Simulation summary

When the recoil ejection of SiH from the surface of Si(100)-(2×1):H with one H per dimer Si atom (kick 50° from the outward normal at a random open azimuth to the whole SiH group, which has 3 Si-Si bonds to the surface and whose Si lies 1.39 Å below the highest atom, 1.18 nm² cell at 0 K) is calculated with r2SCAN molecular dynamics (remark: not checked against measurements), the outward kinetic energy left to the SiH2 once it has escaped (estimated after a recoil of 10.14 eV) is 0.03 eV, the outward kinetic energy left to the SiH once it has escaped (estimated after a recoil of 10.7 eV) is 0.05 eV, the outward kinetic energy left to the SiH once it has escaped (estimated after a recoil of 11.31 eV) is 0.53 eV, the outward kinetic energy left to the SiH2 once it has escaped (estimated after a recoil of 14.12 eV) is 0.92 eV and the outward kinetic energy left to the SiH2 once it has escaped (estimated after a recoil of 15.93 eV) is 1.42 eV.
We ran hybrid DFT (HSE06) on N_O–Al_Sc in bixbyite O₃Sc₂ (ground-state configuration in each charge state) (remark: not checked against measurements) and found that its relaxation volume (charge 0) is -5.8 Å³.
When the reaction O-Ga(NMe2)2* + H2O → O-Ga(NMe2)(OH)* + HNMe2 (co-reactant's ligand exchange; following O-H* + Ga(NMe2)3 → O-Ga(NMe2)2* + HNMe2; the grafted Ga is bonded to one O and one OH of the surface) on hydroxylated wurtzite ZnO(0001), with 5.6 bridging OH per nm² (1.08 nm² cell) is calculated with r2SCAN+rVV10 (remark: the polar slab has an unscreened field), the length of the new Ga-O bond in the product is 1.81 Å.
We ran r2SCAN-D4//ωB97X-D3(BJ) on the gas-phase adduct of In(OH)₂Cl with H₂O preceding protonolysis to In(OH)₃ and HCl (spin singlet) (remark: not checked against measurements) and found that its enthalpy at 298 K relative to the separated reactants is -74.9 kJ/mol.